- gaseous InBr3(C2H4), name: tribromo(ethylene)indium: ωB97M-V//ωB97X-D3(BJ) (remark: not checked against measurements) adiabatic electron affinity (the anion is in loosely held pieces) 2.03 eV, anion vertical detachment energy (the anion is in loosely held pieces) 3.42 eV
- gaseous ZrH(vinyl)2, name: hydridodivinylzirconium: ωB97M-V//ωB97X-D3(BJ) (remark: not checked against measurements; a ground state's spin is unsure) adiabatic electron affinity (the anion is rearranged) 0.53 eV
- gaseous VH(vinyl)2, name: hydridodivinylvanadium: ωB97M-V//ωB97X-D3(BJ) (remark: not checked against measurements) adiabatic electron affinity (the anion is rearranged) 1.12 eV
- gaseous ScCl2(PH3), name: dichloro(phosphine)scandium: ωB97M-V//ωB97X-D3(BJ) (remark: not checked against measurements) adiabatic electron affinity (the anion is in loosely held pieces) 0.80 eV
- gaseous ScCp(SH), name: (cyclopentadienyl)(sulfanyl)scandium: ωB97M-V//ωB97X-D3(BJ) (remark: not checked against measurements; a ground state's spin is unsure) adiabatic electron affinity 0.64 eV
- gaseous MoCp(CO), name: carbonyl(cyclopentadienyl)molybdenum: ωB97M-V//ωB97X-D3(BJ) (remark: a ground state's spin is unsure) adiabatic electron affinity 0.77 eV
- gaseous FeO, name: iron monoxide: B2GP-PLYP-D3(BJ)//ωB97X-D3(BJ) (remark: this method's mean absolute error is over its lab check's limit) adiabatic electron affinity 1.89 eV
- gaseous Ga(OH)(Me-amd)2, name: bis(N,N'-dimethylacetamidinato)(hydroxo)gallium: r2SCAN-D4//ωB97X-D3(BJ) (remark: not checked against measurements; the ion is at best metastable; a dipole-bound anion wouldn't show in this basis) adiabatic electron affinity (the anion is rearranged) -0.01 eV
- gaseous BH2(AsH3), name: (arsine)dihydridoboron: CCSD(T)//ωB97X-D3(BJ) (remark: not checked against measurements; the neutral has a lower form; this method's vertical and adiabatic electronic energies are in an impossible order, so at least one is poor) adiabatic electron affinity (the anion is rearranged) 3.49 eV
- gaseous Al(CH2tBu)Cl2, name: dichloro(neopentyl)aluminium: CCSD(T)//ωB97X-D3(BJ) (remark: not checked against measurements) adiabatic electron affinity 0.88 eV, anion vertical detachment energy 1.95 eV
- gaseous SeMePh, name: methyl(phenyl)selenium: ωB97M-V//ωB97X-D3(BJ) (remark: not checked against measurements; the ion is at best metastable) adiabatic electron affinity (the anion is in loosely held pieces) -0.22 eV, anion vertical detachment energy (the anion is in loosely held pieces) 2.29 eV
- gaseous BMe3(SMe2), name: (dimethyl sulfide)trimethylboron: B2GP-PLYP-D3(BJ)//ωB97X-D3(BJ) (remark: not checked against measurements; the ion is at best metastable; a dipole-bound anion wouldn't show in this basis) adiabatic electron affinity (the anion is in loosely held pieces) -0.10 eV